| Formula | Space group | Case | Method | Remark | Result | lab value |
|---|---|---|---|---|---|---|
| Cs3F7Ge | P4/mbm | Cs_i⁰, 44-atom cell | DD-RSH-CAM | doubtful | computed largest energy gap near the Fermi level 5.511 eV | - |
| Ge6Se5Te(010) | Cm | 17.8 Å film | rev-vdW-DF2 | - | computed energy band gap 0.63 eV | - |
| ordered TiBr0.5I2.5 | Amm2 | Se_I (site 2 of 3), 1 in 20 | LDA | doubtful | computed largest energy gap near the Fermi level 0.235 eV | - |
| beta-cristobalite-type GeO2 | I-42d | - | HSE06+BSE | - | median of the optical transition energies 9.438 eV | - |
| CrPd4(110) | I4/m | 12.9 Å film | r2SCAN | not the ground state | E_vac − EF 4.64 eV | - |
| Al3As2In5Sb6 | Pm | Te_Sb (site 1 of 6), 1 in 12 | optB88-vdW | - | computed HOMO-LUMO energy gap ΔEHL 0.000 eV | - |
| Co4CuTi3 | R-3m | V_Co⁰ (next to 6 Co, 1 Cu and 7 Ti), 32-atom cell, from the pure elements | PBEsol | - | defect formation enthalpy ΔHf 1.45 eV | - |
| MgAl2GeN4 | I-42m | (100) surface, 11.3 Å film | r2SCAN | - | surface energy per unit area 3.83 J/m^2 | - |
| Ni3Pt2Y | P6/mmm | - | HSE06 | - | computed energy band gap 0.00 eV | - |
| Mo3S3Se5V | P3m1 | Te_Se (site 4 of 5), 1 in 15 | r2SCAN+D3(BJ) | - | density of states within about 0.4 eV of the Fermi energy 0.207 states/eV per atom; spin polarisation near the Fermi level -11.49 %; total spin moment ms of the cell 3.063 μ_B; maximum local spin moment 1.056 μ_B | - |
| Ba3IrO6(010) | C2/m | 9.0 Å film | HSE06 | not the ground state; doubtful: the cells may differ in a second way, such as a distortion that only some of them made, so their differences needn't come from the stated change | ionization potential (IP) 4.99 eV | - |
| Sc3PdNi2 | P4/mmm | Co substituting for Ni, 1 in 8 | AM05 | doubtful: it includes the strain energy of another functional's geometry | substitutional energy 0.24 eV | - |
| Hf2S3Te | Pm | sheet, 1 layer | rev-vdW-DF2 | - | cleaving energy 0.30 J/m^2 | - |
| Rb2AgRhCl6 | - | (10-10) film, about 12 Å thick (on the ordered crystal's own axes), with K for the outermost Rb | PBEsol | - | ionization potential (IP) 5.03 eV | - |
| C6GeSi6Sn | Cm | C_Si⁰ (site 1 of 6), 28-atom cell, from the pure elements | r2SCAN+SOC | doubtful: it includes the strain energy of another functional's geometry | defect formation enthalpy ΔHf 4.91 eV | - |
| InN3ScY | Pmmn | Pb_In, 1 in 8 | r2SCAN+rVV10 | - | substitutional energy 2.46 eV | - |
| Cd3Hg3Se2Te4 | P1 | neutral Cd vacancy (site 2 of 3), 24-atom cell | r2SCAN | - | mean radial shift ⟨Δr⟩ of the defect's first neighbours (negative if inward) -0.032 angstrom; maximum host-atom displacement 0.933 angstrom | - |
| W3MoGeSi7 | Imm2 | - | HSE06 | - | density of states within about 0.4 eV of the Fermi energy 0.071 states/eV per atom | - |
| SSe2Te2Zn5(010) | Cm | 6.1 Å film | PBEsol | - | computed Eg^dir 1.947 eV | - |
| SrCaRuCuZn6 | Cm | - | r2SCAN+SOC | doubtful: it includes the strain energy of another functional's geometry | formation enthalpy -0.16 eV per atom | - |
| Ir2Mg2Sr(100) | I4/mmm | 6.5 Å film | N12 | - | computed energy band gap 0.00 eV | - |
| Ca3YAu4 | Im-3m | Mg substituting for Ca, 1 in 12 | MACE-MPA-0 (machine-learned potential) | - | substitutional energy 0.50 eV | - |
| Cd7S6Se | P1 | In_Cd (site 4 of 7), 1 in 14 | r2SCAN | - | computed largest energy gap near the Fermi level 1.198 eV; computed HOMO-LUMO energy gap ΔEHL 0.000 eV | - |
| ordered WSe0.5Te1.5 | Pmc2_1 | isolated sheet, 2 layers | HSE06 | doubtful | ionization potential (IP) 4.67 eV | - |
| Ga5P3As2 | Imm2 | (100) surface, 5.9 Å film | r2SCAN+D4 | - | ionization potential (IP) 5.49 eV | - |
| GeTe | P4/m | (100) surface, 11.1 Å film | HISS | - | computed Eg^dir 1.272 eV | - |
| Cu4PdPt5(110) | P4/mmm | 3.9 Å film | r2SCAN | - | E_vac − EF 5.37 eV | - |
| O8P2Zn3 | P-1 | - | vdW-DF-cx | doubtful: it includes the strain energy of another functional's geometry | formation enthalpy -2.09 eV per atom | O8P2Zn3 (phase not stated): formation enthalpy -2892 kJ/mol (298 K) |
| AcITl | - | Tl_I⁰ in a sheet, 24-atom cell | PBEsol | - | electron affinity 3.66 eV | - |
| Li8Pb3 | C2/m | Cd_Pb (14-fold site), 1 in 9 | HSE06 | - | density of states within about 0.4 eV of the Fermi energy 0.222 states/eV per atom | - |
| PtTa4(100) | I4/m | 10.6 Å film | PBEsol | - | surface energy per unit area 2.71 J/m^2 | - |
| Li3MnO4 | Pmn2_1 | - | optB88-vdW | doubtful: it includes the strain energy of another functional's geometry | formation enthalpy -2.18 eV per atom | - |